Simulation summary

CdZn2O3 (Cm) by PBE -> unit-cell parameter a 12.52 angstrom, lattice parameter b 3.385 angstrom, c-axis length 8.064 angstrom, D_calc 5.837 g cm⁻³, mean NN distance 2.034 angstrom, angle between the a and c axes of the conventional cell 104.1 degrees
MgCd2ZnTe3Se (P1, No. 1) by MACE-MPA-0 (machine-learned potential) -> ΔEf -0.6 eV per atom
HfTi3O8 (P2, No. 3), fluorine substituting for oxygen (site 3 of 4), 12.5% F by PBEsol -> theoretical maximum bandgap in the neighbourhood of the Fermi energy 2.825 eV, theoretical energy of the lowest unoccupied state relative to the highest occupied state 0.000 eV
elemental phosphorus, 2D form, under +0.8% of biaxial strain in its plane by PBE+D3 -> electron affinity χ 4.1 eV
HfTiCSi (Pmc21), (010) surface, 4.8 Å film by PBE -> workfunction 4.2 eV
GeSe2 (P3121) by MACE-MPA-0 (machine-learned potential) -> volume per atom 27 A^3/atom
Heusler AuAgZn2, neutral zinc vacancy, 32-atom cell, from the pure elements by PET-OMat-S (machine-learned potential) -> formation enthalpy 0.5 eV
GeSi2N4 (I-42d), neutral N vacancy, 28-atom cell, from the pure elements by PBE -> formation enthalpy 4.0 eV